Calculated properties

At the TASK level, an O vacancy with added 2 H near the interface of amorphous Al2O3 on amorphous InGaZnO4 (0.2 Å into the amorphous InGaZnO4 from interface 1) (remark: one site in one model; the passivant doesn't stay bonded at the defect; an unsure charge correction; its depth differs with its charge; the same calculation in HSE06 missed its lab check) shows a transition level above valence band of amorphous InGaZnO4 (+4/+2) of 1.24 eV.
According to r2SCAN meta-GGA, an O vacancy with added N near the interface of amorphous SiO2 on amorphous InGaZnO4 (1.6 Å into the amorphous SiO2 from interface 1) (remark: one site in one model; one charge is only metastable; the same calculation in HSE06 missed its lab check) has a transition level above valence band of amorphous InGaZnO4 (+1/0) of -0.08 eV.